Calculated properties

Compound & Symmetry & Functional & Volume [Å³ per atom] \\
\hline
PbCdSn₂Te₄ & #12 & GGA-PBEsol & 30.6 \\